Computed values

With PET-OMat-S (machine-learned potential), we obtain for ZrSi5C5Sn [P3] a GH of 63.32 GPa, a Young's modulus (Voigt–Reuss–Hill average) of 167.3 GPa, a second-order elastic constant C11 of 217.2 GPa, a second-order elastic constant C12 of 135.4 GPa, a second-order elastic constant C13 of 81.72 GPa and a second-order elastic constant C33 of 391.3 GPa.
With SevenNet-l3i5+D3(BJ) (machine-learned potential), we obtain for HfS2 [Pa-3] a GH of 36.90 GPa, a Young's modulus (Voigt–Reuss–Hill average) of 99.18 GPa, an energy difference ΔE with respect to the octahedral 1T phase of 197.7 meV per atom, a ν_VRH of 0.344, a polycrystalline longitudinal sound velocity of 4.811 km s⁻¹ and a S-wave velocity of the polycrystalline material of 2.347 km s⁻¹.
Calculations on ZrSi5N8 [R-3m] with MACE-MPA-0 (machine-learned potential) yield a GH of 180.0 GPa, a Young's modulus (Voigt–Reuss–Hill average) of 435.8 GPa, a second-order elastic constant C11 of 524.4 GPa, a second-order elastic constant C12 of 141.4 GPa, a second-order elastic constant C13 of 112.1 GPa and a second-order elastic constant C33 of 480.6 GPa.
Calculations on TiO2 (titania) [P42/mnm] (at the lattice parameters of SnO2) with PBE (remark: doubtful) yield a GH of 65.81 GPa, a Young's modulus (Voigt–Reuss–Hill average) of 152.8 GPa, a second-order elastic constant C11 of 118.2 GPa, a second-order elastic constant C12 of 9.64 GPa, a second-order elastic constant C13 of 77.42 GPa and a second-order elastic constant C33 of 222.5 GPa. Experiment gives unstrained TiO2 (rutile, P42/mnm) a shear modulus of 112.4 GPa (ultrasonic). Experiment gives unstrained TiO2 (tetragonal) a Young's modulus of 283 GPa.
With PET-OMat-S (machine-learned potential), we obtain for InSc2N3 [Immm] a GH of 115.1 GPa and a Young's modulus (Voigt–Reuss–Hill average) of 284.4 GPa.
Calculations on Cu2GaAlO4 [P-3m1] with r²SCAN yield a GH of 76.28 GPa, a Young's modulus (Voigt–Reuss–Hill average) of 200.7 GPa, a second-order elastic constant C11 of 286.0 GPa, a second-order elastic constant C12 of 88.25 GPa and a second-order elastic constant C13 of 100.4 GPa.
With PBEsol, we obtain for Sb2GaP2As [Imm2] a GH of 27.03 GPa and a Young's modulus (Voigt–Reuss–Hill average) of 70.39 GPa.
Calculations on A15 Mo3Ge with PET-OMat-S (machine-learned potential) yield a GH of 112.7 GPa, a Young's modulus (Voigt–Reuss–Hill average) of 290.1 GPa, a second-order elastic constant C11 of 385.9 GPa, a second-order elastic constant C12 of 147.4 GPa, a second-order elastic constant C44 of 108.5 GPa and a ν_VRH of 0.287.